crystal & space group & system & functional & remark & result & experiment \\
\hline
Y$_2$O$_2$Te & I4/mmm, tetragonal & H$_{i}$ & the study of a defect (r2SCAN+rVV10, against HSE06's band edges) & - & defect formation enthalpy at mid-gap E$_F$ under the growth conditions most favourable to the defect 1.42 eV & - \\
Sc$_7$HfAg$_4$Ga$_4$(321) slab & P$\bar{4}$3m, cubic & - & r2SCAN & - & surface energy per unit area 1.48 J/m2 & - \\
YCuTe$_2$(11$\bar{2}$0) slab & P3m1, trigonal & - & r2SCAN+rVV10 & - & surface energy per unit area 0.68 J/m2 & - \\
PbBiCuO2Te & P4/nmm & (001) surface & r2SCAN+rVV10 & - & ionization potential 2.44 eV & - \\
KBaScWO6 & P4/nmm & - & r2SCAN & - & ρ$_{calc}$ 6.25 g/cc; E$_{hull}$ (compound itself excluded from the hull) -11 meV atom⁻¹; E$_{coh}$ 6.18 eV atom⁻¹ & - \\
CaPt$_2$Ga$_2$(114) slab & I4/mmm, tetragonal & - & r2SCAN & - & surface energy per unit area 1.10 J/m2 & - \\
Li5Ru4O12 & P2/m & - & a learned potential, on slabs that it relaxed and DFT didn't & - & area-weighted surface energy of the Wulff shape (MLIP-relaxed slabs, no DFT relaxation) 0.76 J/m2; fractional contribution of the dominant facet family to the Wulff surface area, using MLFF-relaxed rather than DFT-relaxed slabs 38 %; equilibrium morphology flatness from MLFF-optimised slabs without DFT re-optimisation 1.84; elongation of the Wulff construction from slabs optimized with a machine learning interatomic potential but not with DFT 1.13; equilibrium morphology sphericity (slabs optimised by ML potential, not by DFT) 0.86 & - \\
NaVN$_2$ & R3, rhombohedral & - & r2SCAN & - & ρ$_{calc}$ 2.68 g/cc; E$_{hull}$ (compound itself excluded from the hull) 49 meV atom⁻¹; E$_{coh}$ 4.70 eV atom⁻¹ & - \\
HfZr$_3$C$_4$ & P$\bar{6}$m2, hexagonal & - & r2SCAN & - & enthalpy of formation -0.88 eV atom⁻¹ & - \\
ZnSiN$_2$ & Pca2$_1$, orthorhombic & - & r2SCAN & - & enthalpy of formation -0.96 eV atom⁻¹ & - \\
CdAs$_2$O$_6$ & P6$_3$/mcm, hexagonal & - & r2SCAN+rVV10 & - & ρ$_{calc}$ 5.98 g/cc; E$_{hull}$ (compound itself excluded from the hull) 13 meV atom⁻¹; E$_{coh}$ 4.19 eV atom⁻¹ & - \\
Ni2TaAl & Fm-3m & (110) surface, no spin & r2SCAN & - & vacuum work function 4.48 eV & - \\
KAg3Hg2Ge2S8 & P-4 & - & r2SCAN & - & ρ$_{calc}$ 5.00 g/cc; E$_{coh}$ 3.02 eV atom⁻¹ & - \\
Ag$_3$SbS$_3$ & P2$_1$/c, monoclinic & - & r2SCAN & - & ρ$_{calc}$ 5.78 g/cc; E$_{hull}$ (compound itself excluded from the hull) -13 meV atom⁻¹; E$_{coh}$ 3.08 eV atom⁻¹ & density 5.94 g/cm³ (pyrostilpnite, specific gravity, small natural crystal aggregate) \\
β-GeSe2 & P21/c & - & DD-RSH-CAM with spin-orbit coupling & - & calculated electronic band gap 2.94 eV & band gap 2.5 eV (crystalline) \\
NaLi$_4$H$_5$ & R$\bar{3}$m, rhombohedral & - & r2SCAN & - & magnetic moment per atom 0.00 Bohr magnetons per atom & - \\
Ti$_3$Cu$_2$ZnAl$_6$ & P4/mmm, tetragonal & - & r2SCAN+rVV10 & - & ρ$_{calc}$ 4.74 g/cc; E$_{hull}$ (compound itself excluded from the hull) -6 meV atom⁻¹; E$_{coh}$ 4.35 eV atom⁻¹; DOS(E$_F$) 0.41 per eV per atom & - \\
WRe2Ni9 & P63/mmc & - & r2SCAN & - & enthalpy of formation 0.08 eV atom⁻¹ & - \\
PbO$_2$ & I4/m, tetragonal & - & r2SCAN & - & magnetic moment per atom 0.00 Bohr magnetons per atom & - \\
Ru$_8$Al$_3$Ge$_4$Si$_3$(0001) slab & R$\bar{3}$m, rhombohedral & - & r2SCAN & - & ΔE$_{ads}$(CO) at the r²SCAN level -1.75 eV & - \\
MgBeSn$_2$P$_4$ & I$\bar{4}$, tetragonal & - & r2SCAN & no self-trapped carrier was found & energy gain upon hole self-trapping 0.00 eV & - \\
LiNbN$_2$ & Pnma, orthorhombic & - & r2SCAN & - & magnetic moment per atom 0.00 Bohr magnetons per atom & - \\
Pd2PtSe & Cmcm & (001) surface, slab: large & r2SCAN & - & DFT-r2SCAN adsorption energy of atomic oxygen 1.43 eV; ΔE$_{ads}$(OH) at the r²SCAN level 0.54 eV; ΔE(O*) − ΔE(OH*) computed with r2SCAN 0.89 eV & - \\
InAlSeS & C2/c & - & HSE06 & - & calculated electronic band gap 2.15 eV & - \\
Mg$_4$Mo$_2$O$_9$ & C2/c, monoclinic & - & r2SCAN+U & - & magnetic moment per atom 0.13 Bohr magnetons per atom & - \\
AgHfTi2Se6 & P-31m & - & r2SCAN & - & B$_0$ 46 GPa & - \\
PdSn$_4$Te$_4$(210) slab & P$\bar{4}$3m, cubic & - & r2SCAN+rVV10 & perhaps lowered by a distortion & surface energy per unit area 0.30 J/m2 & - \\
Ca$_3$Pd$_{12}$Ag & Pmmm, orthorhombic & - & r2SCAN & - & calculated electronic band gap 0.00 eV & - \\
Os$_3$AsP$_5$(310) slab & Pmn2$_1$, orthorhombic & - & r2SCAN+rVV10 & - & vacuum work function 5.11 eV & - \\
MgBe$_3$Po$_2$Te$_2$ & P$\bar{4}$m2, tetragonal & - & an optimally tuned hybrid with spin-orbit coupling & - & calculated electronic band gap 2.16 eV & - \\
monoclinic NiWO$_4$ & - & - & r2SCAN+U & - & magnetic moment per atom 0.00 Bohr magnetons per atom & - \\
Cs$_2$ZnSnSe$_4$(100) slab & I$\bar{4}$2m, tetragonal & - & r2SCAN+rVV10 & - & ionization potential 5.70 eV & - \\